DFT results

When La4RhSe3 (Cmmm, orthorhombic) is calculated with r²SCAN+rVV10, the V_zz(Rh) is -16.4 ×10²¹ V/m² and the rhodium electric field gradient (EFG) asymmetry parameter is 0.16.

When C13H10Cl2N2O (P-1) is calculated with r²SCAN+rVV10, the V_zz(O) is -16.3 ×10²¹ V/m², the oxygen electric field gradient (EFG) asymmetry parameter is 0.06, the O quadrupolar coupling constant C_Q (absolute value) is 10.1 MHz and the O NQR frequency ν_NQR (highest line) is 3.02 MHz.

When Cs2O12Pu3Tl (C2/m, monoclinic) is calculated with r²SCAN+U, the V_zz(Cs) is -7.58 ×10²¹ V/m², the cesium electric field gradient (EFG) asymmetry parameter is 0.00, the Cs quadrupolar coupling constant C_Q (absolute value) is 0.629 MHz, the Cs NQR frequency ν_NQR (highest line) is 0.135 MHz, the V_zz(Tl) is -69.3 ×10²¹ V/m² and the thallium electric field gradient (EFG) asymmetry parameter is 0.35.

We ran r2SCAN on AgPd2Y8 (C2/m, monoclinic) and found that its V_zz(Pd) is -11.5 ×10²¹ V/m², its palladium electric field gradient (EFG) asymmetry parameter is 0.66, its Pd quadrupolar coupling constant C_Q (absolute value) is 183 MHz, its Pd NQR frequency ν_NQR (highest line) is 51.3 MHz, its V_zz(Ag) is -1.95 ×10²¹ V/m² and its silver electric field gradient (EFG) asymmetry parameter is 0.09.

When Ta2FeRh (P4/mmm) is calculated with r2SCAN, the V_zz(Rh) is -0.47 ×10²¹ V/m² and the rhodium electric field gradient (EFG) asymmetry parameter is 0.00.

When AlPtSr2 (Amm2, orthorhombic) is calculated with r2SCAN, the V_zz(Al) is 2.58 ×10²¹ V/m², the aluminum electric field gradient (EFG) asymmetry parameter is 0.65, the Al quadrupolar coupling constant C_Q (absolute value) is 9.13 MHz and the Al NQR frequency ν_NQR (highest line) is 2.56 MHz.

When CsKPbF6 (P312) is calculated with r2SCAN, the V_zz(Cs) is -0.147 ×10²¹ V/m², the cesium electric field gradient (EFG) asymmetry parameter is 0.00, the Cs quadrupolar coupling constant C_Q (absolute value) is 0.012 MHz, the Cs NQR frequency ν_NQR (highest line) is 0.003 MHz, the V_zz(K) is 2.10 ×10²¹ V/m² and the potassium electric field gradient (EFG) asymmetry parameter is 0.00.

When Al2GeMgN4 (I-42m, tetragonal) is calculated with r2SCAN, the V_zz(Mg) is 0.51 ×10²¹ V/m², the magnesium electric field gradient (EFG) asymmetry parameter is 0.00, the Mg quadrupolar coupling constant C_Q (absolute value) is 2.46 MHz, the Mg NQR frequency ν_NQR (highest line) is 0.738 MHz, the V_zz(Al) is 0.81 ×10²¹ V/m² and the aluminum electric field gradient (EFG) asymmetry parameter is 0.00.

We ran r2SCAN on AuY3Zn (Cmcm, orthorhombic) and found that its V_zz(Zn) is -1.57 ×10²¹ V/m², its zinc electric field gradient (EFG) asymmetry parameter is 0.14, its Zn quadrupolar coupling constant C_Q (absolute value) is 4.62 MHz and its Zn NQR frequency ν_NQR (highest line) is 1.38 MHz.

When AgF6InTl2 (Fm-3m, cubic) is calculated with r2SCAN, the V_zz(Tl) is 0.00 ×10²¹ V/m², the V_zz(Ag) is 0.00 ×10²¹ V/m², the V_zz(In) is 0.00 ×10²¹ V/m², the V_zz(F) is 8.07 ×10²¹ V/m² and the fluorine electric field gradient (EFG) asymmetry parameter is 0.00.

We ran r2SCAN on AlLa2Rh2 (C2/c, monoclinic) and found that its V_zz(La) is -10.9 ×10²¹ V/m², its lanthanum electric field gradient (EFG) asymmetry parameter is 0.85, its La quadrupolar coupling constant C_Q (absolute value) is 54.1 MHz, its La NQR frequency ν_NQR (highest line) is 10.7 MHz, its V_zz(Rh) is 13.6 ×10²¹ V/m² and its rhodium electric field gradient (EFG) asymmetry parameter is 0.69.

We ran r2SCAN on Au8Pd2Sn (C2/m, monoclinic) and found that its V_zz(Pd) is -0.89 ×10²¹ V/m², its palladium electric field gradient (EFG) asymmetry parameter is 0.89, its Pd quadrupolar coupling constant C_Q (absolute value) is 14.2 MHz, its Pd NQR frequency ν_NQR (highest line) is 3.82 MHz, its V_zz(Sn) is -1.58 ×10²¹ V/m² and its tin electric field gradient (EFG) asymmetry parameter is 0.74.